Formula & System & Method & Remark & Result \\
\hline
defect complex of an oxygen vacancy and an added sulfur atom near the a-HfO2/a-In3GaZn2O8 heterointerface & a-HfO2 side of interface 1, d = 0.1 Å & TASK & one site in one model; a metastable level in HSE06; the glass itself may hold the carrier; includes a wider rearrangement of the stack; the same calculation in HSE06 missed its lab check & thermodynamic transition level ε(+4/+3) relative to the valence band maximum of amorphous In3GaZn2O8 0.54 eV; thermodynamic transition level ε(+3/+2) relative to the valence band maximum of amorphous In3GaZn2O8 0.32 eV; thermodynamic transition level ε(+2/+1) relative to the valence band maximum of amorphous In3GaZn2O8 1.46 eV \\
W-on-In substitutional defect near the amorphous Al2O3/amorphous In3GaZn2O8 heterointerface & a-In3GaZn2O8 side of interface 1, d = 0.3 Å & TASK & one site in one model; one charge is only metastable; the glass itself may hold the carrier; the same calculation in HSE06 missed its lab check & thermodynamic transition level ε(+3/+2) relative to the valence band maximum of amorphous In3GaZn2O8 2.12 eV \\